Calculated properties

When Zn4S2SeTe (P3m1) (+3% [0001] uniaxial strain) is calculated with PBEsol, the average lateral strain is -0.704 %.
We ran PBE on TaNbVN3 (tantalum niobium vanadium nitride) (P-6) ((0001)-plane biaxial strain: -4.5%) and found that its calculated band-gap energy is 0.00 eV.